Simulation summary

With optB86b-vdW, we obtain for Cl substituting for S in Cu2ZnSnSSe3 (space group P1) (sublattice concentration 1/4) (remark: doubtful: it includes the strain energy of another functional's geometry) a substitutional energy of 0.27 eV. With PBEsol, we obtain for a (10-10) slab of Mg3Y2Au4 (space group P-3m1) (12.3 Å thin film) (remark: doubtful: the cell's symmetry or starting geometry may have kept it from a lower structure) a mean density of states in a window of roughly ±0.2 eV centred on EF of 0.578 states/eV per atom. With rev-vdW-DF2, we obtain for Ga substituting for Cd (next to 1 Se and 5 Te) in ordered CdSe0.5Te0.5 (space group P4/nmm) (6.25% Ga doping) a mean density of states in a window of roughly ±0.4 eV centred on EF of 0.281 states/eV per atom. Calculations on Y2Pt2Sn (space group P4/mbm) with PBEsol yield a mean density of states in a window of roughly ±0.4 eV centred on EF of 0.523 states/eV per atom. With HSE06+BSE, we obtain for a (111) slab of Na2PdH6 (space group Fm-3m) (8.3 Å thin film) a binding energy of the first direct exciton of 1.383 eV. Calculations on Ir3Rh5 (space group Pmm2) with HSE06 yield a mean density of states in a window of roughly ±0.4 eV centred on EF of 0.860 states/eV per atom. With LDA, we obtain for a neutral La vacancy in La2Ni2Sn (space group P4/mbm) (30-atom supercell) a mean density of states in a window of roughly ±0.4 eV centred on EF of 0.747 states/eV per atom. With HSE06, we obtain for As substituting for Ge (next to 2 Ge and 2 Sn) in ordered Sn0.5Ge0.5 (space group Cm) (sublattice concentration 1/18) a substitutional energy of 0.24 eV. Calculations on Au substituting for Mg (site 5 of 5) in Mg5In (space group C2) (sublattice concentration 1/50) with r²SCAN yield a substitutional energy of -1.03 eV. With PBEsol, we obtain for Y3Cu2Zn4 (space group C2/m) an atomic volume of 18.7 Å^3/atom. With r²SCAN, we obtain for a neutral O vacancy (site 6 of 8) in Mg3CdZn4O8 (space group P3m1) (48-atom cell) an average displacement of first-nearest-neighbor atoms away from the defect site of -0.084 Å and a maximum host-atom displacement of 0.420 Å. With HSE06, we obtain for a neutral O vacancy (4-fold site) in CsVS2O8 (space group P-3) (36-atom supercell) a computed energy gap between occupied and unoccupied states of 3.198 eV, a net spin magnetisation per cell of 6 μB and a highest spin moment of any atom of 1.647 μB.